{"formula": "calcium magnesium selenide Ca4MgSe5", "sg": "#166", "xc": "r2SCAN+rVV10", "bulk elastic modulus [GPa]": 56}